Simulation summary

MgYAu2Zn2 [P-3m1], (11-20) surface, 8.9 Å film
functional: PET-MAD-S 1.6 (machine-learned potential)
surface energy: 1.28 J/m2

Ni₃Sn₂Sb [Cmcm, No. 63], (100)-oriented surface, 5.9 Å film
functional: PBEsol+DMFT
largest lasting moment of a d shell in the paramagnet: 0.058 μB
largest instantaneous moment of a d shell: 0.962 μB
mass enhancement of the quasiparticles: 1.227

L10 AuCu [P4/mmm], Co substituting for Cu, 1 in 16
functional: GGA-PBEsol
density of states within about 0.4 eV of the Fermi level: 0.389 states/eV per atom
net spin moment of the cell: 1.632 μB
largest spin moment on one atom: 1.610 μB

CsAuTe, film, in (001) orientation,, about 14 Å thick, with K for the outermost Cs
functional: HSE
ionization potential: 4.49 eV

AuCoF₆, Rh_Co center in a sheet, 1 in 4
functional: HSEsol
ionization potential: 8.63 eV

Co₂Pt₂Ni₃ [R3̄m, No. 166]
functional: SevenNet-0 (machine-learned potential)
shear modulus (Hill average): 56.04 GPa
Young's modulus (Hill average): 155.8 GPa
elastic constant C11: 361.2 GPa
elastic constant C12: 209.9 GPa
elastic constant C13: 154.1 GPa
elastic constant C33: 367.0 GPa

Ag₅Zn₂Ga₄ [C2/m, No. 12]
functional: GGA-PBEsol
volume: 16.4 Å³/atom

ordered In₀.₂Ga₀.₂Al₀.₆Sb [P1, No. 1], Zn_Al center (site 3 of 3), 1 in 9
functional: MS0
remark: doubtful: it includes the strain energy of another functional's geometry
substitution energy: 0.76 eV